We ran r2SCAN + T-matrix and Boltzmann transport on a P_Si center in zinc-blende Ge0.5Si0.5 (ordered host, 1×10²⁰ defects per cm³ in charge state +1, excluding free-carrier scattering) (remark: this method missed its lab check on dopants that give free carriers; the real, disordered material conducts heat much less well) and found that its mean phonon-defect scattering rate (0.5 THz) is 0.00025 ns⁻¹, its mean phonon-defect scattering rate (1 THz) is 0.0062 ns⁻¹, its mean phonon-defect scattering rate (1.5 THz) is 0.048 ns⁻¹, its mean phonon-defect scattering rate (2 THz) is 0.24 ns⁻¹, its mean phonon-defect scattering rate (3 THz) is 5.8 ns⁻¹ and its mean phonon-defect scattering rate (4 THz) is 4.7 ns⁻¹.